Calculated properties

HSE06 (relaxed in HSE06) gives a-In-Ga-Zn-O (In:Ga:Zn = 1:2:1) containing an H_i defect (site average) (remark: a learned potential made the glass; probably too shallow; leaves out levels buried in the valence band, so may be too shallow) an occupied KS level of H measured from the conduction-band minimum, q = -1 of -2.35 eV.

HSE06 predicts that interstitial H in amorphous In-Ga-Zn oxide (In:Ga:Zn = 2:2:1) (mean over sites) (remark: a learned potential made the glass; probably too shallow; leaves out levels buried in the valence band, so may be too shallow) has an occupied KS level of H measured from the conduction-band minimum, q = -1 of -2.00 eV.

HSE06 gives a-In-Ga-Zn-O (In:Ga:Zn = 5:1:3) containing an H_i defect (site average) (remark: a learned potential made the glass; probably too shallow; leaves out levels buried in the valence band, so may be too shallow) an occupied KS level of H measured from the conduction-band minimum, q = -1 of -1.60 eV.

HSE06 gives a-In-Ga-Zn-O (In:Ga:Zn = 3:2:1) containing an H_i defect (site-averaged (3 sites), 1 In around each site) (remark: a learned potential made the glass; probably too shallow; leaves out levels buried in the valence band) an occupied KS level of H measured from the conduction-band minimum, q = -1 of -1.85 eV.

HSE06 (relaxed in HSE06) predicts that a-In-Ga-Zn-O (In:Ga:Zn = 4:2:3) containing an H_i defect (site average) (remark: a learned potential made the glass; probably too shallow; leaves out levels buried in the valence band, so may be too shallow) has an occupied KS level of H measured from the conduction-band minimum, q = -1 of -1.85 eV.

HISS gives a-In-Ga-Zn-O (In:Ga:Zn = 3:1:2) containing an H_i defect (site average) (remark: a learned potential made the glass; leaves out levels buried in the valence band, so may be too shallow) an occupied KS level of H measured from the conduction-band minimum, q = -1 of -2.61 eV.

HSE06 predicts that interstitial H in amorphous In-Zn oxide (In:Zn = 5:1) (mean over sites) (remark: a learned potential made the glass; probably too shallow; leaves out levels buried in the valence band, so may be too shallow) has an occupied KS level of H measured from the conduction-band minimum, q = -1 of -1.49 eV.

HISS gives hydrogen interstitial (H_i) in amorphous In-Zn oxide with In:Zn = 1:3 (site average) (remark: a learned potential made the glass; leaves out levels buried in the valence band, so may be too shallow; some of its traps are shallow in r2SCAN, and may ionise in a larger cell) an occupied KS level of H measured from the conduction-band minimum, q = -1 of -2.36 eV.

HSE06 (relaxed in HSE06) gives interstitial H in amorphous In-Ga oxide (In:Ga = 2:1) (mean over sites) (remark: a learned potential made the glass; probably too shallow; leaves out levels buried in the valence band, so may be too shallow) an occupied KS level of H measured from the conduction-band minimum, q = -1 of -1.98 eV.

HISS predicts that a-InGaZnO$_4$ (cooled at 3 K/ps) with interstitial H (site average) (remark: a learned potential made the glass; leaves out levels buried in the valence band, so may be too shallow) has an occupied KS level of H measured from the conduction-band minimum, q = -1 of -2.74 eV.

DD-PBE0 gives a-In-Ga-Zn-O (In:Ga:Zn = 10:1:1) containing an H_i defect (site average) (remark: a learned potential made the glass; leaves out levels buried in the valence band, so may be too shallow) an occupied KS level of H measured from the conduction-band minimum, q = -1 of -2.27 eV.

DD-PBE0 predicts that hydrogen interstitial (H_i) in amorphous In-Ga oxide with In:Ga = 3:1 (site average) (remark: a learned potential made the glass; leaves out levels buried in the valence band, so may be too shallow; some of its traps are shallow in r2SCAN, and may ionise in a larger cell) has an occupied KS level of H measured from the conduction-band minimum, q = -1 of -2.41 eV.

DD-PBE0 predicts that hydrogen interstitial (H_i) in amorphous In-Zn oxide with In:Zn = 1:5 (site average) (remark: a learned potential made the glass; leaves out levels buried in the valence band, so may be too shallow) has an occupied KS level of H measured from the conduction-band minimum, q = -1 of -2.34 eV.

HSE06 predicts that a-In-Ga-Zn-O (In:Ga:Zn = 5:1:6) containing an H_i defect (averaged over 5 sites with In1Zn1 surroundings) (remark: a learned potential made the glass; probably too shallow; leaves out levels buried in the valence band) has an occupied KS level of H measured from the conduction-band minimum, q = -1 of -1.64 eV.

DD-PBE0 gives a-In-Ga-Zn-O (In:Ga:Zn = 1:4:1) containing an H_i defect (site average) (remark: a learned potential made the glass; leaves out levels buried in the valence band, so may be too shallow) an occupied KS level of H measured from the conduction-band minimum, q = -1 of -3.55 eV.

DD-PBE0 predicts that hydrogen interstitial (H_i) in amorphous Ga-Zn oxide with Ga:Zn = 1:5 (site average) (remark: a learned potential made the glass; leaves out levels buried in the valence band, so may be too shallow) has an occupied KS level of H measured from the conduction-band minimum, q = -1 of -3.11 eV.

HSE06 predicts that hydrogen interstitial (H_i) in amorphous In-Zn oxide with In:Zn = 1:2 (site average) (remark: a learned potential made the glass; probably too shallow; leaves out levels buried in the valence band, so may be too shallow; some of its traps are shallow in r2SCAN, and may ionise in a larger cell) has an occupied KS level of H measured from the conduction-band minimum, q = -1 of -1.58 eV.

HSE06 gives hydrogen interstitial (H_i) in amorphous In-Ga oxide with In:Ga = 1:5 (site-averaged (6 sites), 2 Ga around each site) (remark: a learned potential made the glass; probably too shallow; leaves out levels buried in the valence band) an occupied KS level of H measured from the conduction-band minimum, q = -1 of -2.59 eV.

HSE06 predicts that hydrogen interstitial (H_i) in amorphous Ga-Zn oxide with Ga:Zn = 1:1 (site average) (remark: a learned potential made the glass; probably too shallow; leaves out levels buried in the valence band, so may be too shallow) has an occupied KS level of H measured from the conduction-band minimum, q = -1 of -2.41 eV.